First-principles data

| formula | case | functional | remark | result |
|---|---|---|---|---|
| bare GaN(10-10) | surface N atom (bonded to 3 Ga, and to Mg of the adsorbate; 0.1 Å above the adsorbate-free surface's top heavy atom) beside intact adsorbed MgCp2, coverage 1.01 per nm² | r2SCAN on r2SCAN+rVV10 geometries | partly dissociated, with a bond stretched by over 18% | ground-state partial charge on N from Bader analysis -1.68 e; Q_Bader of N (final state, incl. core-hole charge) -1.38 e |
| bare Si(111), with adatoms and rest atoms (2×2) | N atom (bonded to 2 C, and to Si of the surface) of intact adsorbed pyridine, θ = 0.65 nm⁻² | r2SCAN on r2SCAN+rVV10 geometries | the real surface's full reconstruction is left out | ground-state partial charge on N from Bader analysis -1.59 e; Q_Bader of N (final state, incl. core-hole charge) -1.37 e; core-hole-induced increase in the adsorbate's Bader electron count (overestimates CT) 0.42 |
| hydroxylated monoclinic (-111) HfO₂ with surface densities of 2.3 × 10¹⁴ cm⁻² terminal OH, 2.3 × 10¹⁴ cm⁻² bridging OH and 2.3 × 10¹⁴ cm⁻² H₂O | N atom (in C6H18N3Sn; bonded to 2 C and Sn) of the adsorbed product of the step O-H* + Sn(NMe2)4 → O-Sn(NMe2)3* + HNMe2, θ = 0.76 nm⁻² | r2SCAN on r2SCAN+rVV10 geometries | the product may have lower forms | ground-state partial charge on N from Bader analysis -1.27 e; Q_Bader of N (final state, incl. core-hole charge) -1.19 e; core-hole-induced increase in the adsorbate's Bader electron count (overestimates CT) 0.18 |